First-principles data

Q: What does HSE06+D3 give for Pt2S3Se (P21/m)?
A: The lattice parameter along the a axis is 8.073 Å, the lattice constant b is 3.574 Å, the unit-cell edge length c is 8.157 Å, the ρ_calc is 8.085 g/cm^3, the average nearest-neighbor distance is 2.389 Å and the β (conventional cell) is 99.39 °.

Task: estimate the DFT-PBEsol result for the (010) surface of CsBiN (C2/m) (8.1 Å film) (remark: doubtful: the cell, or its vacuum, may be too small for this result).
Answer: surface energy σ 0.20 J m⁻²

Task: estimate the DFT-HSE06 result for a (11-20)-oriented surface of Pt2AgB (R3m) (9.1 Å film).
Answer: density of electronic states g(E) within roughly 0.2 eV on either side of the Fermi level 0.241 states/eV per atom

Q: What does HISS give for a (110)-oriented surface of NbW2Ge2Si4 (I4mm) (9.2 Å film)?
A: The theoretical VBM–CBM gap is 0.00 eV.

Q: What does PBEsol+U give for a neutral Pb interstitial in K2PbCr2O8 (R-3m) (26-atom cell)?
A: The total spin magnetic moment of the cell is 2 Bohr magnetons and the largest atomic spin magnetic moment is 1.120 Bohr magnetons.

Task: estimate the r²SCAN+rVV10 result for a (11-20)-oriented surface of NiSiP2 (P3m1) (5.2 Å film).
Answer: vacuum work function 5.01 eV

Task: estimate the DFT-PBEsol result for a neutral O monovacancy in Y4O (Pm-3m) (35-atom cell, Y-rich).
Answer: energy of formation -0.04 eV

Q: What does r²SCAN+rVV10 give for vanadium substituting for Ta in A15 Ta3Au (1 in 24)?
A: The energy of substitution is -0.13 eV.

Q: What does PET-OMat-S (machine-learned potential) give for EuSeS (Cm)?
A: The atomic volume is 26.5 Å³ per atom.

Q: What does DFT-HSE06 give for the (101) surface of Ti3GaC (P4/mbm) (11.8 Å film)?
A: The vacuum work function is 3.33 eV.

Q: What does DFT-r2SCAN give for a (110)-oriented surface of RhAg3Zn4 (P4/mmm) (6.5 Å film)?
A: The surface energy σ is 1.18 J m⁻².

Task: estimate the TASK result for a neutral Ti monovacancy in TiNb3C2N2 (R3m) (32-atom cell).
Answer: density of electronic states g(E) within roughly 0.4 eV on either side of the Fermi level 0.296 states/eV per atom

Q: What does PET-OMat-S (machine-learned potential) give for Mn6Ga5Al (Cmmm)?
A: The K_0 is 100 GPa.

Task: estimate the DFT (LDA) result for Fe2Al3 (I4/mmm).
Answer: magnetization M 0.02 μ_B/atom

Q: What does rev-vdW-DF2 give for a neutral S-on-Se antisite (site 3 of 3) in In4Se3S (Pmm2) (32-atom cell, from the pure elements) (remark: doubtful: it includes the strain energy of another functional's geometry)?
A: The energy of formation is -0.30 eV.

Q: What does DFT-HSE06 give for Y25Sb5Se18Cl2 (P1) (far pair)?
A: The density of electronic states g(E) within roughly 0.4 eV on either side of the Fermi level is 0.423 states/eV per atom.